Computed values

compound & system & theory & mean internuclear distance r of the bonds taking part in the stretch [Å] \\
\hline
α-cristobalite SiO2(101) with 4.9 single silanols per nm² & band of the O-H stretch of weakly hydrogen-bonded OH bonded to Si (the lower in wavenumber of 2 such; one mode per cell) at the reacting site before the step O-H* + GaMe3 → O-GaMe2* + CH4, 1.6 nm² cell & DFT (PBEsol) & 0.984 \\